According to DFT (PBEsol), SiSeO (space group I212121) (remark: doubtful: the cell and its end members may not have kept one structure) has an energy of mixing from SiO2 and SiSe2 in the I-42d structure of 144.9 meV/atom.